First-principles data

Q: What does HSEsol+SOC give for the (010) surface of AgBi2O3F [P21/m] (7.1 Å film)?
A: The EA is 2.74 eV.

Q: What does MS-PBEl give for CuPbF$_6$(11-20) surface [R-3, rhombohedral] (10.8 Å thick)?
A: The EA is 7.38 eV.

Task: estimate the DFT (r2SCAN) result for Sr$_2$CdPAs(110) surface [Cmc2$_1$, orthorhombic] (12.6 Å thick).
Answer: EA 1.97 eV

Task: estimate the hybrid DFT (HSE06) result for KLiS(11-20) surface [P6$_3$/mmc, hexagonal] (8.3 Å thick).
Answer: EA 1.49 eV